{"formula": "IrSi", "sg": "Pnma", "case": "Y incorporated on the Si sublattice", "xc": "r²SCAN", "remark": "not checked against measurements", "solution energy of Y relative to bulk Y and bulk Si [eV]": 1.71}
{"formula": "WC", "sg": "P-6m2", "case": "Ta incorporated on the W sublattice", "xc": "optB86b-vdW on r2SCAN geometries", "remark": "not checked against measurements", "solution energy of Ta relative to bulk Ta and bulk W [eV]": -0.16}
{"formula": "Mo atom dissolved interstitially in amorphous SrTiO3", "case": "charge +1, Fermi level at mid-gap, mean over cells' lowest sites", "xc": "r2SCAN+rVV10 on r2SCAN geometries", "remark": "not checked against measurements; a learned potential made the glass", "solution energy relative to bulk Mo [eV]": 1.53, "solution energy (atomic Mo reference) [eV]": -4.46}
{"formula": "Al3Sc", "sg": "Pm-3m", "case": "K incorporated on the Al sublattice", "xc": "PBEsol on r2SCAN geometries", "remark": "not checked against measurements", "solution energy of K relative to bulk K and bulk Al [eV]": 4.12}
{"formula": "NbB2", "sg": "P6/mmm", "case": "interstitial Pd atom", "xc": "PBEsol on r2SCAN geometries", "remark": "not checked against measurements; it pushes an atom of B off its site", "solution energy of Pd relative to bulk Pd [eV]": 6.90}
{"formula": "ZrSi2", "sg": "Cmcm", "case": "vanadium incorporated on the Zr sublattice, rich limits set by the pure elements or spontaneous vacancies, ignoring other compounds", "xc": "optB86b-vdW on r2SCAN geometries", "remark": "not checked against measurements", "solution energy of V under Zr-rich conditions, relative to bulk V [eV]": 1.92, "solution energy of V under Si-rich conditions, relative to bulk V [eV]": -0.09}
{"formula": "NiAl", "sg": "Pm-3m", "case": "interstitial I atom, most stable site, I taken from HI with release of H2", "xc": "RPBE on rescaled r2SCAN geometries", "remark": "not checked against measurements; the lowest interstitial has a host atom off its site, which may take a high barrier to reach; the small cell strains the interstitial, raising its energy", "energy of solution ΔE_sol (ZPE not included) [eV]": 9.16, "energy of solution corrected for zero-point vibrations using r2SCAN frequencies [eV]": 9.18}
{"formula": "CoSi", "sg": "P213", "case": "interstitial P, most stable site, P takes a site of Si and pushes that atom out, P next to 6 Co and 2 Si, one Si atom moved from its own site to a site of Co, host Co displaced off the lattice sites, P taken from PH3 with release of H2", "xc": "PBEsol on rescaled r2SCAN geometries", "remark": "not checked against measurements", "energy of solution ΔE_sol (ZPE not included) [eV]": 5.44, "energy of solution corrected for zero-point vibrations using r2SCAN frequencies [eV]": 5.27}
{"formula": "TaN", "sg": "P-62m", "case": "Ti incorporated on the Ta sublattice, the lowest of the inequivalent sites, rich limits set by the pure elements or spontaneous vacancies, ignoring other compounds", "xc": "r²SCAN", "remark": "not checked against measurements; may not be converged with the cell's size", "solution energy of Ti under Ta-rich conditions, relative to bulk Ti [eV]": -1.47, "solution energy of Ti under N-rich conditions, relative to bulk Ti [eV]": -4.17}
{"formula": "Ta atom dissolved interstitially in amorphous SiO2", "case": "charge 0, mean over cells' lowest sites", "xc": "DD-PBE0 on r2SCAN geometries", "remark": "not checked against measurements; a learned potential made the glass", "solution energy (atomic Ta reference) [eV]": -3.42}
{"formula": "Ir atom dissolved interstitially in amorphous GeO2", "case": "charge 0, mean over cells' lowest sites", "xc": "r²SCAN", "remark": "not checked against measurements; a learned potential made the glass", "solution energy relative to bulk Ir [eV]": 2.88, "solution energy (atomic Ir reference) [eV]": -4.22}
{"formula": "Ru atom dissolved interstitially in amorphous Sc2O3", "case": "charge +3, Fermi level at mid-gap, mean over cells' lowest sites", "xc": "PBEsol on r2SCAN geometries", "remark": "not checked against measurements; a learned potential made the glass", "solution energy relative to bulk Ru [eV]": 3.03, "solution energy (atomic Ru reference) [eV]": -4.73}
{"formula": "TiAlN2", "sg": "I41/amd", "case": "Bi incorporated on the N sublattice, an ordered alloy", "xc": "r²SCAN", "remark": "not checked against measurements", "solution energy of Bi relative to bulk Bi and N2 [eV]": 14.96}
{"formula": "Ta4N5", "sg": "I4/m", "case": "interstitial vanadium atom", "xc": "PBEsol on r2SCAN geometries", "remark": "not checked against measurements", "solution energy of V relative to bulk V [eV]": 0.03}
{"formula": "RhSi", "sg": "Pnma", "case": "In incorporated on the Si sublattice", "xc": "r²SCAN", "remark": "not checked against measurements", "solution energy of In relative to bulk In and bulk Si [eV]": 1.86}
{"formula": "Mo3Al", "sg": "Pm-3n", "case": "Li on Al's site, rich limits set by the pure elements or spontaneous vacancies, ignoring other compounds", "xc": "r²SCAN", "remark": "not checked against measurements", "solution energy of Li under Mo-rich conditions, relative to bulk Li [eV]": 1.14, "solution energy of Li under Al-rich conditions, relative to bulk Li [eV]": 2.17}